Computed values

Si6GeCSn4 (space group No. 5) by DFT-r2SCAN (remark: doubtful: it includes the strain energy of another functional's geometry) -> excess enthalpy over a mechanical mixture of Imm2 Si3GeSn2 and Imm2 Si3CSn2 -25.20 meV/atom